DFT (PBEsol) gives the YLaSbO2(100) surface (I4mm) (5.9 Å film) a work function of 3.08 eV.